r2SCAN gives ordered MoTe₁.₇₅Se₀.₂₅ [Cm, No. 8] a calculated band gap of 0.8 eV.

LDA gives Li₂InNiF₈ [Cmmm, No. 65] a calculated band gap of 0.3 eV.

HSE06 gives LuAlB₂O₆ [R3̄, No. 148] (ε_biax = +1.6% in the (0001) plane) a calculated band gap of 7.6 eV.

HSEsol predicts that CoAuCu₃In [P3m1, No. 156] (at the lattice parameters of PdAuCu₃In) has a calculated band gap of 0.0 eV.

HSE06 predicts that SrSO [Imm2, No. 44] has a calculated band gap of 2.8 eV.

LAK predicts that Au₃Cu [P6₃/mmc, No. 194] has a calculated band gap of 0.0 eV. In the lab, Au3Cu (ordered L1_2, Pm-3m) shows a band gap of 0 eV (metallic, no gap).

HLE17 gives gamma-CuTi-type TiAg a calculated band gap of 0.0 eV.

GW (G0W0@PBEsol) predicts that Mg2TlSbN4 [Pmn21] has a calculated band gap of 1.4 eV.